First-principles data

* orthorhombic RbIBr₂ (rubidium dibromoiodide) [Pnma]: r2SCAN+rVV10 with independent particles and HSE06's gap independent-particle electronic dielectric constant 4.50, reciprocal dispersive power 7.2, polarization anisotropy of the absorption onset 0.16 eV, theoretical maximum solar cell efficiency for a film 500 nm thick 3.9 %, linear absorption coefficient at a wavelength of 589 nm 0.00 per μm
* rhombohedral Na₂CaOsH₆ [R-3]: r2SCAN E_form -0.4 eV atom⁻¹